Calculations on TaBiBa2O6 (#25) with rev-vdW-DF2 yield a volume of 17.7 Å³ per atom.
With PBE, we obtain for Nb2TaN3 (#12) (at 2.5 GPa) a volume of 10.7 Å³ per atom.
Calculations on InAuBaAs2 (#156) (+1.5% uniaxial strain along [0001]) with PBEsol yield a volume of 27.4 Å³ per atom.
With PBE, we obtain for Ga3PAsSb (P3m1) a volume of 24.8 Å³ per atom.